Calculated properties

monoclinic Sr3CaRu2O9 (P21/c); DFT (PBEsol) (remark: not the ground state); formation energy: -2.15 eV per atom
tetragonal Cu2AlBSe4(1 0 0) (I-4), 13.4 Å thin film; HISS+SOC; computed band gap: 1.65 eV
tetragonal Ba2SrMg(1 1 0) (P4mm), 12.0 Å thin film; DFT (LDA); computed band gap: 0.00 eV
tetragonal FePdP(1 0 0) (P4/nmm), 7.2 Å thin film; DFT (LDA) (remark: doubtful); work function: 5.15 eV
RuPtNi2 (P4/mmm), (110) surface, 11.2 Å film; hybrid DFT (HSE06) (remark: doubtful: it includes the strain energy of another functional's geometry); surface energy: 2.54 J/m²
Fe2AlB2 MAB phase, manganese dopant on an iron site (Mn(Fe)), on 1 of 10 sublattice sites; SevenNet-l3i5 (machine-learned potential); substitution energy: -0.29 eV
Ag2SnSSe2 (Cmc21), (010) surface, 7.2 Å film; DFT (LDA); computed smallest direct gap: 0.756 eV
orthorhombic Pd6CuZn2(1 0 0) (Fmmm), 8.0 Å thin film; DFT (PBEsol); surface energy: 1.80 J/m²
Mg7CdRh4 (C2), middle pair; rMS-RPBEl (remark: doubtful: it includes the strain energy of another functional's geometry); interaction energy of the pair (negative for attraction): 0.013 eV
tetragonal Ir3CuZn4(1 0 0) (I4/mmm), 8.4 Å thin film; r2SCAN+SOC; work function: 4.80 eV
rhombohedral Ba4Zn2In(10-11) (R-3m), 4.9 Å thin film; r2SCAN+SOC; density of states within about 0.2 eV of the Fermi level: 1.230 states/eV per atom
NiAs-type magnesium telluride, rhodium dopant on a magnesium site (Rh(Mg)), on 1 of 18 sublattice sites; DFT (PBEsol); computed widest gap near the Fermi level: 0.281 eV; computed gap between filled and empty levels: 0.000 eV; vs measured: undoped MgTe (phase not stated): band gap 3.5 eV (approximate)
Cs2AsBr5 (I4mm), K substituting for Cs, 1 in 8; hybrid DFT (HSE06); computed widest gap near the Fermi level: 3.516 eV; computed gap between filled and empty levels: 3.516 eV
rhombohedral Pb4SSe2Te(11-20) (R3m), 10.8 Å thin film; revTPSS; electron affinity: 3.80 eV
tetragonal ZrNiSi (P4/nmm); PBEsol+DMFT; largest lasting moment of a d shell in the paramagnet: 0.103 μB; largest instantaneous moment of a d shell: 1.000 μB
MgZnSn6O8, 2D sheet; DFT (PBEsol); formation energy: -1.40 eV per atom
monoclinic V3CrMn (C2/c); DFT (r2SCAN); density of states within about 0.4 eV of the Fermi level: 0.781 states/eV per atom
monoclinic KNaRu2O6 (C2/c); PBEsol+DMFT (remark: not the ground state); largest lasting moment of a d shell in the paramagnet: 0.709 μB; largest instantaneous moment of a d shell: 1.578 μB
tetragonal Rb4GaI5 (I4); DFT (r2SCAN); electron effective mass: 0.65 electron masses
monoclinic Ca2Pt2Sn (C2/m), arsenic dopant on a tin site (As(Sn)), on 1 of 6 sublattice sites; DFT (r2SCAN); density of states within about 0.4 eV of the Fermi level: 0.409 states/eV per atom
ilmenite lithium niobate, sulfur dopant on an oxygen site (S(O)), on 1 of 24 sublattice sites; r2SCAN+rVV10; substitution energy: 3.58 eV
ordered W0.4Mo0.6, (110) thin film, about 9 Å thick, with niobium in place of the outermost molybdenum; DFT (PBEsol); mean distance to the nearest neighbour: 2.672 Å; height between the outermost atoms: 6.755 Å; distance from a replaced site to the nearest atom of the rest of the film: 2.705 Å
hcp Al (P63/mmc), Hg substituting for Al, 1 in 48; DFT (r2SCAN); substitution energy: 0.93 eV
triclinic BaAu2SnSe3S (P1); DFT (PBEsol); computed band gap: 0.51 eV